Calculated properties

Q: What does r2SCAN+rVV10 with HSE06 band edges give for a substitutional nitrogen impurity at the selenium site in ordered SrSe₀.₂S₀.₈ (C2/m, monoclinic) (in the growth that favours it most)?
A: The formation energy with the Fermi level at midgap is 1.43 eV.

Q: What does CCSD(T) embedded in RPA+ give for interstitial carbon (Cᵢ) diffusion in hafnia (monoclinic, 2- charge state) (remark: this method missed its lab check)?
A: The Em in the (1 0 0) plane is 2.08 eV.